Calculated properties

ScAlGe in Cmcm, (100) surface, 7.9 Å film; r2SCAN; workfunction 3.85 eV
monoclinic SiO₂ in C2/m, No. 12; PBEsol; B0 238 GPa [measured: SiO2 (amorphous, fused silica): bulk modulus 38 GPa]
monoclinic RbGeF₂Cl in P2₁/m, No. 11, (010)-oriented surface, 18.0 Å film; HISS; computed lowest direct band-gap energy E_dir 5.074 eV
HfAu₄Ga, (100) slab, about 7 Å thick ({110} on the underlying tetragonal axes), with Pd for the outermost Au; r2SCAN; workfunction 4.35 eV
monoclinic ordered Ga₀.₂₅Al₀.₇₅As in Cm, No. 8, neutral Al(As) (site 1 of 8), 32-atom cell; LDA; computed highest occupied to lowest unoccupied eigenvalue gap 0.000 eV
TiBr₂, two-dimensional (2D) nanosheet; HISS; conduction band minimum below the vacuum level 4.20 eV
Chevrel-phase Mo₃S₄, Se(S) (3-fold site), 1 in 16; r²SCAN+D3(BJ); energy of substitution 0.35 eV
cubic PbNbO₃ in Pm3̄m, No. 221; HSE12s; DOS within ~0.4 eV of EF 0.278 states/eV per atom
monoclinic Ti₂VN₃ in P2₁/m, No. 11; PET-OMAD-S (machine-learned potential); wavenumber of the lowest-lying optical phonon at the Brillouin zone centre (negative if imaginary) 111.3 cm⁻¹
orthorhombic TlF₃ in Pnma, No. 62, (010)-oriented surface, 10.6 Å film; PBEsol; conduction band minimum below the vacuum level 7.76 eV
tetragonal SrIr₂Si₂ in P4/nmm, No. 129; OFR2; DOS within ~0.2 eV of EF 0.445 states/eV per atom
Ta9As2Te16 in P1, far pair; HISS (remark: doubtful: it includes the strain energy of another functional's geometry); pair interaction energy E_int (negative values indicate attraction) 0.205 eV
monoclinic Ta₂PdS₆ in C2/m, No. 12, W(Ta), 1 in 6; r²SCAN+SOC; DOS within ~0.4 eV of EF 0.157 states/eV per atom
rhombohedral MoRuCoSi₃ in R3m, No. 160, vanadium incorporated on the Mo sublattice (4-fold site), 1 in 6; PBEsol; DOS within ~0.4 eV of EF 0.387 states/eV per atom
TiAl2 in I41/amd, Mn substituting for Al (next to 8 Al and 4 Ti), 1 in 16; HSEsol; DOS within ~0.4 eV of EF 0.343 states/eV per atom; DOS spin polarization near EF -4.49 %; net magnetic moment of the simulation cell (spin only) 3.114 μ_B; highest spin magnetic moment among all atomic sites 3.784 μ_B
orthorhombic Fe₃O₄ in Amm2, No. 38, Be(Fe) (site 1 of 2), 1 in 18; HSEsol; net magnetic moment of the simulation cell (spin only) 4 μ_B; highest spin magnetic moment among all atomic sites 4.108 μ_B
tetragonal Fe₅CoPd₂Ni₂ in P4/mmm, No. 123, Mn(Fe) (next to 4 Co, 4 Fe and 4 Ni), 20% Mn; PBEsol; unit-cell parameter a 2.653 Å; unit-cell edge length c 17.01 Å; average nearest-neighbor distance at the 12-coordinate dopant site 2.523 Å; per-atom volume change ΔV/V0 1.511 %
orthorhombic BaNiZnGe₂ in F222, No. 22; r2SCAN; B0 54 GPa
KMnVF6 in P312, (11-20) surface, 5.5 Å film; HSE06; highest spin magnetic moment among all atomic sites 4.208 μ_B
hexagonal NaO in P6̄m2, No. 187; MACE-MPA-0+D3(BJ) (machine-learned potential); G_VRH 23.45 GPa; Hill Young's modulus EH 61.18 GPa; second-order elastic constant C11 97.78 GPa; second-order elastic constant C12 56.93 GPa; second-order elastic constant C13 11.83 GPa; second-order elastic constant C33 115.0 GPa
cubic Cu₃AsS₄ in P4̄3m, No. 215; r²SCAN+SOC; DOS within ~0.4 eV of EF 0.358 states/eV per atom
MgSiO3 post-perovskite in Cmcm, Br substituting for O (site 2 of 2), 1 in 36; mBEEF; computed largest Eg near the Fermi energy 5.092 eV; computed highest occupied to lowest unoccupied eigenvalue gap 0.000 eV [measured: undoped MgSiO3 (enstatite, Pbca): band gap 8.8 eV (300 K, normal-incidence specular reflectance)]
orthorhombic YCoGe₂ in Cmcm, No. 63, (001)-oriented surface, 8.2 Å film; SOGGA; DOS within ~0.2 eV of EF 0.704 states/eV per atom
monoclinic Mg₂Pb₃S₄Se in C2/m, No. 12, neutral Mg(Pb) (next to 3 S and 3 Se), 30-atom cell; LC-ωPBE+SOC; computed largest Eg near the Fermi energy 5.110 eV; computed highest occupied to lowest unoccupied eigenvalue gap 5.110 eV